Computed values

Task: estimate the DFT-r2SCAN result for an O atom (bonded to 2 Ga and 1 Zn; 3.21 Å from the defect) at interstitial H (charge -1; as H on metal; nearest metals Ga at 1.6 Å, Zn at 1.8 Å, Zn at 2.5 Å, Ga at 2.6 Å and Zn at 2.7 Å) in melt-quenched amorphous InGaZnO4 (quench rate 3 K/ps) (remark: not checked against measurements; a learned potential made the glass; usually not the lowest form at this charge; without the cell's charged background, about 0.2 eV higher per unit of positive charge; with the core hole its sign may differ).
Answer: initial-state chemical shift of the O 1s binding energy from its mean in the defect-free film -0.33 eV and initial-state O 1s core-level shift (CLS) from the same atom's binding energy in the pristine structure -0.15 eV